Calculated properties

| compound | symmetry | system | theory | remark | result |
|---|---|---|---|---|---|
| SiH3N(CH3)2 on the Si-terminated CoSi2(111) surface with a precoverage of 3.4 EtCp per nm² | - | 1.49 nm² cell | optB88-vdW//rev-vdW-DF2 | the same calculation in rev-vdW-DF2 missed its lab check on clean surfaces; the layer has a lower arrangement that the search missed | adsorption energy (negative if bound) -0.56 eV |
| O_i near the a-HfO2/a-In2O3 interface | - | 2.9 Å into the amorphous In2O3 from interface 2, bonded to 1 Hf + 2 In at charge +1, bonded to 4 In at charge -2 | TASK | one site in one model; the glass itself may hold the carrier; the defect moves or rebonds away from this site; a charge may be bound only by the small cell; the same calculation in HSE06 missed its lab check | transition level above valence band of amorphous In2O3 (+1/0) 0.40 eV |
| otherwise H-covered Si(110) | - | band of the scissor of SiH2 bonded to Ge and Si (one mode per cell) at the reacting site after the step Si2H6(g) → Si2H5* + H* (at two bonded surface atoms (bare Si and bare Ge)), 1.3 nm² cell | r2SCAN+rVV10 | the product may have lower forms | harmonic wavenumber 911 cm-1; harmonic wavenumber with D in place of H 663 cm-1 |
| α-cristobalite SiO2(101) surface with 4.9 single silanol groups/nm² | - | reaction O-SiH(NMe2)2* + tBuOH → O-SiH(NMe2)(OtBu)* + HNMe2 (co-reactant's ligand exchange; following O-H* + SiH(NMe2)3 → O-SiH(NMe2)2* + HNMe2; the grafted Si is bonded to one O of the surface), 1.63 nm² cell | r2SCAN+rVV10 | not checked against measurements | adsorption energy before reaction (negative if bound) -0.89 eV; reaction energy (from the separated reactants to the separated products) -0.44 eV; reaction energy (from the separated reactants to the separated products, at the best site found) -0.63 eV; reaction energy (from the separated reactants to the adsorbed products, before desorption) -0.85 eV; desorption energy of the gaseous product 0.41 eV |
| m-HfO2 | - | Zr_Hf-Si_Hf complex, charge +1, spin 1/2, about C1 symmetry, nucleus: Hf with 7 O at 2.05 to 2.23 Å, 2.18 Å from the atom with the most spin | r2SCAN on HSE06 geometries | the isotropic part lacks core polarization | isotropic ¹⁷⁷Hf hyperfine coupling a -9.61 MHz; axial ¹⁷⁷Hf hyperfine coupling b (A∥ = a + 2b) 0.33 MHz |
| zinc-blende ZnTe | - | H_i-Cl_Te complex, charge 0, C2v symmetry, local vibrational mode: the highest of 4, an asymmetric Zn-H-Zn stretch | DFT-r2SCAN | rough, as the stretch pulls hard on its neighbours | harmonic wavenumber 1481 cm-1; harmonic wavenumber (64-site cell, one k-point) 1484 cm-1; harmonic wavenumber (D in place of the defect's H) 1051 cm-1 |
| substitutional As on the W site in freestanding 2H-WSe2 monolayer | - | - | DFT-HSE06 | such sites, shapes and spins missed their lab check | net spin moment (charge -1) 0.0 μB; distance from the As atom to its nearest neighbour, Se (charge -1) 2.51 Å; Bader charge of the As atom (charge -1) 0.52 e; net spin moment (charge -2) 1 μB; distance from the As atom to its nearest neighbour, Se (charge -2) 2.53 Å; Bader charge of the As atom (charge -2) 0.56 e |
| isolated slab with 6 metal-atom layers built from bulk ferroelectric Pca21 ZrO2 in the (001) orientation | - | polar axis c, 1×2 cell, with 2 × (OH⁻ added on the positive face and H⁺ added on the negative face), doped with 2 Sm for Zr and 1 O vacancy per 53 Å² cell, dopants in the outermost cation layer at the polarization's negative face | PBEsol on r2SCAN+rVV10 geometries | not checked against measurements; sensitive to the arrangement of H | change on doping in the vacuum-level step (polarization's positive face minus polarization's negative face) -0.10 eV |
| SnS2 | P-3m1 | 1T polytype, in shear on (0001) along [2-1-10], other stresses relaxed | r2SCAN+rVV10 | the indices depend on the axes' setting, which may be turned 180° about c from the usual one | strain energy (at 8.8% shear strain) 3.8 meV/atom; strain energy (at 10.5% shear strain) 4.8 meV/atom |
| amorphous In-Zn oxide (In:Zn = 2:1) | - | O atom (neighbours In at 2.06 Å (which has 5 O), In at 2.18 Å (6 O), In at 2.19 Å (5 O), In at 2.25 Å (5 O); 2.39 Å from the defect) at an O vacancy holding two H (charge 0; as two H on metals; the missing O was bonded to 4 In; nearest metals In at 1.9 Å, In at 2.1 Å, In at 2.4 Å, In at 2.6 Å and In at 3.4 Å) | DFT-r2SCAN | not checked against measurements; a learned potential made the glass; with the core hole its sign may differ | initial-state O 1s binding-energy shift (relative to its element's mean in the defect-free film) 0.39 eV; initial-state O 1s binding-energy shift (relative to the same atom without the defect) 0.41 eV |
| SiC | P63mc | substitutional Mo on the Si site at the C core of the basal 90° Shockley partial dislocation, 4H polytype, Burgers vector 1/3⟨1-100⟩, line along ⟨11-20⟩, glide plane (0001), core structure: glide set, with the double-period reconstruction, one defect per 12.3 Å of line | dielectric-dependent r2SCAN hybrid on r2SCAN geometries | the same calculation in r2SCAN missed its lab check in Si | binding energy to the dislocation (positive if they attract, charge 0) 1.49 eV |
| rutile SnO2 | - | V_Sn-Ta_Sn complex, in its lowest form at each charge | DD-r2SCAN | the supercell may bias an open shell's anisotropy; not checked against measurements | slope of the formation energy with tensile biaxial strain in the (001) plane (charge -2, Fermi level at the valence band top) -190 meV/%; slope of the formation energy with tensile strain under uniaxial stress along [100] (charge -2, Fermi level at the valence band top, minimum over orientations) -49 meV/%; slope of the formation energy with tensile strain under uniaxial stress along [100] (charge -2, Fermi level at the valence band top, maximum over orientations) -27 meV/% |
| Ge-I | - | O_i-V_Ge complex, net spin 0 μB at charge 0 and 1 μB at charge -1 | DD-r2SCAN | - | mass-weighted displacement ΔQ between the charge states (0/-1) 2.38 amu^½ Å; largest displacement of an atom between the charge states (0/-1) 0.11 Å |
| Cl at a subsurface interstitial site of W(110) | - | 1.8 Cl atoms/nm², most stable site 2.15 to 4.3 Å deep | BEEF-vdW on rescaled rev-vdW-DF2 geometries | the same calculation in rev-vdW-DF2 missed its lab check on pure metals; metastable, as a structure with a displaced host atom lies over 1 eV lower | absorption energy (Cl taken from gaseous HCl minus ½ H2, negative if exothermic) 8.65 eV |
| F_i defect in amorphous In-Ga-Zn oxide, cation ratio In:Ga:Zn = 1:4:1 | - | mean over sites | DFT-r2SCAN | a learned potential made the glass; not checked against measurements; a lower hop is often missed; one hop doesn't show how mobile it is | lowest single-hop barrier (charge -1, F moves to another place) 1.10 eV |
| zinc-blende GaAs | F-43m | Te on As's site next to a vacancy of Ga, charge 0, spin 1, about C3v symmetry, nucleus: As with 3 Ga at 2.44 to 2.46 Å, with the most spin, mean of 3 alike | r2SCAN on HSE06 geometries | the ground state is unsure; probably depends on the cell's size; rough, as it's sensitive to the k-mesh | quadrupole coupling eQVzz/h of ⁷⁵As 32.7 MHz |
| bare Ta(110) slab | - | Al atom (in C2H5Al; bonded to 2 C, and to 3 Ta of the surface) of reacted AlMe2Cl (split into C2H5Al (on Ta), H (on Ta) and Cl (on Ta)), coverage 0.81 per nm² | RPBE ΔSCF on r2SCAN+rVV10 geometries | not checked against measurements; other products may be lower | core-level Al 2p3/2 binding-energy shift (relative to Al bonded to 2 C and Cl in gaseous AlMe2Cl, after adding the adsorbate-free surface's work function) -3.17 eV |
| AuAl2 | Fm-3m | C at a vacancy of Au near Au on Al's site | LAK + defect scattering theory | not checked against measurements; less reliable, as a host atom has left its site; spin-orbit coupling would change it | residual resistivity in the dilute limit 16.3 μΩ cm per at.% |
| RuAl | Pm-3m | bromine trapped by the aluminum vacancy, Br next to 8 Ru and 6 Al | PBEsol on rescaled r2SCAN geometries | not checked against measurements; the small cell strains the interstitial, raising its energy; the lone vacancy reconstructs, with one Ru atom moved from its own site to a site of Al | binding energy of interstitial Br to the vacancy (positive if they attract, without zero-point energy) 6.73 eV; binding energy of interstitial Br to the vacancy (positive if they attract, with zero-point energy from r2SCAN) 6.75 eV |
| corundum (Al2O3) | - | Zn_Al-Mg_Al complex, charge +1, spin 3/2, about C1 symmetry, nucleus: Zn with 5 O at 1.90 to 2.07 Å, part of the defect, 5.62 Å from the atom with the most spin | r2SCAN on HSE06 geometries | - | quadrupole coupling eQVzz/h of ⁶⁷Zn -12.6 MHz; net spin on the atom (in its Voronoi cell) 0.176 electrons |
| bond cleavage in WF6* forming WF5* + F* on Si-terminated tetragonal WSi2(112) after preadsorption of 14.5 F atoms nm⁻² | - | 1.24 nm² cell | optB88-vdW//rev-vdW-DF2 | the same calculation in rev-vdW-DF2 missed its lab check on clean surfaces' barriers; the barrier may be too high, as the path starts above the reactants' lowest state; the surface itself rearranges; counts from the reactant's rearranged layer; the top may be too high, as its layer is in a higher form than the reactant's; may include a further rebuilding of the surface; no saddle, and the path may rise further | energy of the proposed path's top relative to the gas-phase reactant 0.75 eV |
| polar orthorhombic (Pca21) ZrO2 with Ce on 12.5% of the cation sites | - | (111) film at 0% biaxial strain, one quasi-random Zr28Ce4O64 cell, uniform polarization reversal with oxygen crossing the cation planes, through Pbcm | r2SCAN+rVV10 | - | volume per cation site (at the transition state) 34.26 Å³; computed band gap (at the transition state) 2.3 eV |
| vanadium at the coincidence-lattice interface between the (111) face of Cu and the (0001) face of Ru | - | one solute atom per 0.72 nm², matched at 13:12 surface cells, rotated by 16.1°, Ru strained by -2.7% and -2.7% | DFT-PBEsol | not checked against measurements; an idealized interface, with no sites tried inside the Ru | segregation energy from a substitutional site in bulk Cu (negative if bound) (most stable site) -1.11 eV |
| reaction Cu(hfac)(vtms)(g) + 1/2 SiH4(g) → Cu(s) + 1/2 SiH3OC(CF3)(CHC(CF3)(O))(g) + 1/2 Hhfac(g) + vtms(g) | - | Hhfac: hexafluoroacetylacetone (enol), hfac: hexafluoroacetylacetonate, vtms: vinyltrimethylsilane, SiC5H12 | CCSD(T) with measured sublimation enthalpies | - | reaction enthalpy at 298 K 0.22 eV |